Calculated properties

r2SCAN+rVV10 run on Zn3BeSe4 (space group P-43m, #215) finished: formation energy = -0.8 eV per atom
r2SCAN meta-GGA run on Cs6Cu3MnTa2Se4S8 (space group Fddd, #70) (remark: the magnetic order is undecided) finished: magnetic moment = 0.0 μB per atom
r2SCAN+rVV10 run on PdBi2 (space group Pa-3, #205) finished: formation energy = -0.2 eV per atom
the study of a defect in DD-RSH-CAM (on r2SCAN's structures) run on SrZnBeO3 (space group Cc, #9), H in an interstitial position finished: interstitial hydrogen's donor level below the conduction-band bottom, by DD-RSH-CAM = 1.53 eV, defect's acceptor level by DD-RSH-CAM, above the valence-band top = 5.00 eV, defect's deepest level by DD-RSH-CAM, from the nearer band edge = 1.53 eV
r2SCAN meta-GGA run on YFe2Si2 (space group I4/mmm, #139) finished: largest atomic moment = 2.60 μB, magnetisation = 0.75 T, size of the spin polarisation at Fermi level = 14 %, lead of parallel spins over the best other order = 37 meV per magnetic atom
r2SCAN meta-GGA run on ZnZr2Ti2N3 (space group P63/mmc), no spin finished: volume = 13 Å³ per atom
r2SCAN meta-GGA run on PdAl3 (space group Cmcm, #63) finished: volume = 16 Å³ per atom
r2SCAN+rVV10 run on ordered Ba1.5Sr0.5C3 (space group P-1, #2) finished: computed band gap = 0.6 eV
r2SCAN meta-GGA run on Pt3InSn5 (space group Imm2, #44) finished: density = 10.66 g/cm³, energy above competing phases = -5 meV/atom, cohesive energy = 4.46 eV/atom, states at Fermi level = 0.28 per eV per atom
r2SCAN meta-GGA run on MgSiO3 (space group Pbcn) finished: shear modulus = 70 GPa, Young's modulus = 174 GPa; vs measured: shear modulus 63 GPa (protoenstatite, 298 K, isotropic average); MgSiO3 (phase not stated): Young's modulus 90 GPa (ceramic)
r2SCAN meta-GGA run on Zn3GaN3 (space group R3m, #160) finished: formation energy = -0.2 eV per atom
r2SCAN meta-GGA run on K2Bi4O11 (space group R-3c, #167) finished: magnetic moment = 0.0 μB per atom
r2SCAN meta-GGA run on CsHf2N3 (space group Cmc21, #36) finished: shear modulus = 47 GPa, Young's modulus = 126 GPa
the study of doping limits (r2SCAN, against HSE06's band edges) run on TaO2F (space group P3121) finished: p-type doping limit above the valence-band top = 2.07 eV, n-type doping limit below the conduction-band bottom = -0.43 eV
r2SCAN+rVV10 run on Lu2NiGe6 (space group C2/m), (110) surface, no spin finished: surface energy = 1.5 J/m²
HSE06 hybrid DFT run on Ag2Cd2P3S9 (space group C2/m, #12) finished: computed least direct gap = 2.90 eV, density = 3.50 g/cm³, energy above competing phases = 9 meV/atom
r2SCAN+rVV10 run on Cu2Mg8S9 (space group P-31m, #162) finished: magnetic moment = 0.0 μB per atom
HSE06 hybrid DFT run on ordered In0.5Ga0.5Te (space group R3m, #160) finished: computed band gap = 0.9 eV
r2SCAN+rVV10 run on Mg2CdTe3 (space group P42/mnm, #136) finished: magnetic moment = 0.0 μB per atom
r2SCAN meta-GGA run on Hf3InN (space group Pm-3m, #221) finished: density = 12.50 g/cm³, energy above competing phases = 165 meV/atom, cohesive energy = 6.05 eV/atom, states at Fermi level = 0.57 per eV per atom
r2SCAN+U run on Cu2TiO3 (space group Pccm, #49) finished: density = 4.17 g/cm³, energy above competing phases = 61 meV/atom
r2SCAN meta-GGA run on SrPoO3 (space group P212121), (100) surface finished: surface energy = 0.6 J/m²
r2SCAN meta-GGA run on Zr3WRe5 (space group R-3m, #166) finished: formation energy = -0.4 eV per atom
r2SCAN+rVV10 run on CuAu2TaTe4 (space group Pma2, #28) finished: volume = 28 Å³ per atom